DFT results

GGA-PBE run on Ga2Fe9Ge (I4/mmm, no. 139) finished: theoretical density = 8.238 g cm⁻³, avg. NN distance rNN = 2.494 angstrom, cell parameter a = 4.121 angstrom, lattice constant c = 16.97 angstrom, average Ge-site bond length (8 nearest neighbors) = 2.486 angstrom